First-principles data

Task: estimate the PBEsol result for Sc3PdPt2Sn3 (space group P-62m) (remark: doubtful: the cell and its end members may not have kept one structure).
Answer: alloy formation enthalpy from the P-62m parent compounds ScPtSn and ScPdSn -7.876 meV atom⁻¹